Calculated properties

(111) fcc titanium surface, 4.7 Å film | vdW-DF-cx | average DOS within approximately ±0.2 eV of the Fermi level 2.104 states/eV per atom
PtNiTe2 (platinum nickel telluride) (R3m), (11-20) surface, 5.8 Å film | GGA-PBE | average DOS within approximately ±0.2 eV of the Fermi level 0.670 states/eV per atom
ZrHfSe2Te2 (P2/m) | PBE+D3(BJ) | average DOS within approximately ±0.2 eV of the Fermi level 0.211 states/eV per atom
TiFeSb (titanium iron antimonide) (F-43m) | GGA-PBEsol | average DOS within approximately ±0.2 eV of the Fermi level 1.157 states/eV per atom | ⟨v_F⟩ 1.854 10⁵ m/s | spin polarization around the Fermi energy -65.55 % | max. atomic spin moment m_s 0.933 μ_B
YSc intermetallic (P-6m2), (11-20) surface, 13.8 Å film | GGA-PBE | average DOS within approximately ±0.2 eV of the Fermi level 1.925 states/eV per atom
Nb2MoSi6 (niobium molybdenum silicide) (C222) | r²SCAN | average DOS within approximately ±0.2 eV of the Fermi level 0.293 states/eV per atom
PdNiGe2 (palladium nickel germanide) (Pmn21), (100) surface, 7.0 Å film | GGA-PBEsol | average DOS within approximately ±0.2 eV of the Fermi level 0.462 states/eV per atom
(110) γ-magnesium silver antimonide surface, 4.6 Å film | GGA-PBEsol | average DOS within approximately ±0.2 eV of the Fermi level 0.106 states/eV per atom